Computed values

When an O atom (neighbours Ga at 1.81 Å (which has 4 O), Zn at 1.99 Å (4 O), Zn at 2.05 Å (4 O), Zn at 2.06 Å (3 O); 2.8 Å from the defect) at an O vacancy holding one H (charge +1; as H on metal; the missing O was bonded to 1 Ga and 2 Zn; nearest metals Ga at 1.9 Å, Zn at 2.1 Å, Zn at 2.2 Å, Zn at 3.0 Å and Ga at 3.0 Å) in low-density amorphous structure of InGaZnO₄ at 5.24 grams per cubic centimetre is calculated with r2SCAN meta-GGA (remark: not checked against measurements; a learned potential made the glass; includes a lasting rearrangement of the glass; without the cell's charged background, about 0.2 eV higher per unit of positive charge; with the core hole its sign may differ), the O 1s binding energy shift in the initial-state approximation, relative to the O mean in the pristine film is 0.81 eV and the O 1s binding energy shift in the initial-state approximation, relative to the same atom without the defect is 0.48 eV.